Calculated properties

With GGA-PBEsol, we obtain for Al3SbAs2 (P3m1) a ΔHf of -0.29 eV per atom.
With PBE+U, we obtain for NaLa4MnO8 (Cmmm) a ΔHf of -3.23 eV per atom.